DFT results

We ran r²SCAN on FeLa2C2 (space group C2/m, No. 12) and found that its La 5d partial density of states at the Fermi level per eV per La atom is 0.38, its La 4f partial density of states at the Fermi level per eV per La atom is 0.055, its Fe 3d partial density of states at the Fermi level per eV per Fe atom is 0.43 and its C 2p partial density of states at the Fermi level per eV per C atom is 0.17.

When GaPd2Ca5 (space group I4/mcm, No. 140) is calculated with r²SCAN, the Ca 3d partial density of states at the Fermi level per eV per Ca atom is 0.20, the Pd 4d partial density of states at the Fermi level per eV per Pd atom is 0.040, the Ga 4s partial density of states at the Fermi level per eV per Ga atom is 0.031 and the Ga 4p partial density of states at the Fermi level per eV per Ga atom is 0.29.

We ran r²SCAN on TiMg15 (space group P-6m2, No. 187) and found that its Ti 3d partial density of states at the Fermi level per eV per Ti atom is 2.10.

We ran r²SCAN on ZnCu5Si (space group Cmcm, No. 63) and found that its Cu 3d partial density of states at the Fermi level per eV per Cu atom is 0.064, its Zn 3d partial density of states at the Fermi level per eV per Zn atom is 0.004 and its Si 3p partial density of states at the Fermi level per eV per Si atom is 0.29.